Calculated properties

As2CaMg2 (P-3m1), neutral H_i, calculated in a cell of 30 atoms; PBE (remark: doubtful: the moment doesn't fit the electron count, so bands are partly filled on this k-mesh); computed width of the largest electronic gap close to EF: 0.575 eV; computed HOMO-LUMO energy gap ΔEHL: 0.000 eV